Crystal; Case; Theory; Remark; Effective coordination number in cation layer 1 (counted from the surface, mean of both faces); Effective coordination number in cation layer 2 (counted from the surface, mean of both faces); Effective coordination number in cation layer 3 (counted from the surface, mean of both faces); Effective coordination number in cation layer 4 (counted from the surface, mean of both faces); Effective coordination number in cation layer 5 (counted from the surface, mean of both faces)
unsupported (110) nanosheet of 10 cation layers taken from cubic rock-salt AlN (Fm-3m); 2 by 2 cell, each surface having taken up 2 H2O for every 46 Å²; r2SCAN+rVV10; not checked against measurements; 4.8; 5.8; 5.9; 6.0; 6.0